1. Cu₉Zn₂Ge (space group No. 123), substitutional aluminum impurity at the zinc site, 1 in 8: HSE06 substitutional energy -0.48 eV
2. BeCd3Te4 (space group P-43m), Ga substituting for Cd, 1 in 12: PET-OMat-S (machine-learned potential) substitutional energy 0.76 eV
3. ZrPdSi (space group No. 62), substitutional zinc impurity at the palladium site, 1 in 8: r²SCAN substitutional energy 1.49 eV
4. Be₆NiZn (space group No. 166), substitutional iron impurity at the beryllium site (next to 10 Be, 1 Ni and 3 Zn), 1 in 24: r2SCAN+rVV10 substitutional energy 0.40 eV
5. Pt5Sn2 (space group P4/mmm), Au substituting for Pt (12-fold site), 1 in 20: PBEsol substitutional energy 0.53 eV
6. K₂PtTe₂ (space group No. 12), substitutional antimony impurity at the tellurium site, 1 in 14: r²SCAN substitutional energy 1.27 eV
7. Ag₂CuPTe₄ (space group No. 82), substitutional gold impurity at the silver site (site 2 of 2), 1 in 8: PET-OMat-S (machine-learned potential) substitutional energy 0.14 eV
8. PtPd₃P (space group No. 12), substitutional silver impurity at the platinum site, 1 in 6: MACE-MPA-0 (machine-learned potential) substitutional energy 0.67 eV
9. MgSn7O8 (space group I4mm), Bi substituting for Sn (site 4 of 7), 1 in 14: PET-OMAD-S+D3(BJ) (machine-learned potential) substitutional energy 1.12 eV
10. baddeleyite-type TaNO, substitutional gold impurity at the tantalum site, 1 in 8: N12 substitutional energy 10.31 eV
11. NbS (space group P-3m1), B substituting for S, 1 in 18: HSE06 (remark: doubtful) substitutional energy 1.10 eV
12. Cu5In (space group P-62m), Pb substituting for In, 1 in 6: HSE06 substitutional energy 0.86 eV